PET-OMat-S (machine-learned potential) gives InAl4AsP4 [#44] a bulk modulus of 74 GPa. vdW-DF-C09 predicts that the (10-11) surface of Au7Ag6 [R-3m] (9.3 Å film) has a work function of 4.57 eV. DFT (PBEsol) gives IrCu3(100) surface [#129] (slab thickness = 8.0 Å) a density of states within about 0.2 eV of the Fermi level of 0.623 states/eV per atom. MACE-MPA-0 (machine-learned potential) gives Hf4Ni2AsP [P-1] a transverse speed of sound in a polycrystal of 2.496 km/s and an elastic Debye temperature of 324.9 K. optB88-vdW gives an Ag_Ge^× center in Ag2SnGeTe4 [#42] (simulation box of 32 atoms) a density of states within about 0.4 eV of the Fermi level of 0.356 states/eV per atom. r2SCAN meta-GGA predicts that Cu2GeS2Te(100) surface [#44] (slab thickness = 5.9 Å) has a work function of 5.39 eV. r2SCAN meta-GGA predicts that the (110) surface of Mg2Sc2Cu [I4/mmm] (9.2 Å film) has a density of states within about 0.2 eV of the Fermi level of 0.675 states/eV per atom. HISS predicts that Sr5Au2Ga [Fmmm] has a density of states within about 0.4 eV of the Fermi level of 0.590 states/eV per atom. HSE06 hybrid DFT gives ordered Mg0.75Zn0.25O [#65] a theoretical band gap of 5.15 eV. r²SCAN+rVV10 gives a V_Mn^× center in MnFe2Al [#216] (simulation box of 32 atoms) a density of states within about 0.4 eV of the Fermi level of 0.907 states/eV per atom, a spin polarisation near the Fermi level of -4.11 %, a net spin moment of the cell of 17.16 μB and a largest spin moment on one atom of 3.385 μB. HSE06 hybrid DFT gives a neutral Au-on-La antisite (7-fold site) in La4Au2Ag3 [P-3m1] (36-atom cell) a density of states within about 0.4 eV of the Fermi level of 0.596 states/eV per atom. r²SCAN+rVV10 predicts that Fe substituting for Ru in RuI3 [P63/mcm] (1 in 6) has a spin polarisation near the Fermi level of 19.12 %, a net spin moment of the cell of 2.026 μB and a largest spin moment on one atom of 3.743 μB. vdW-DF-cx predicts that Ta5Fe(110) surface [#123] (slab thickness = 6.7 Å) has a density of states within about 0.2 eV of the Fermi level of 1.337 states/eV per atom, a spin polarisation near the Fermi level of 6.53 % and a largest spin moment on one atom of 0.853 μB. r²SCAN+SOC gives Pt5Al(100) surface [#12] (slab thickness = 17.2 Å) (remark: doubtful: it includes the strain energy of another functional's geometry) a surface energy of 1.73 J/m2. HISS+SOC gives a 2D sheet of CaSb2F12 [#2] (1 monolayer) a theoretical smallest direct gap of 8.936 eV. r2SCAN meta-GGA gives Zn substituting for Cu in Cs4Cu2SbBi [Amm2] (12.5% Zn) a net spin moment of the cell of 1 μB and a largest spin moment on one atom of 0.090 μB.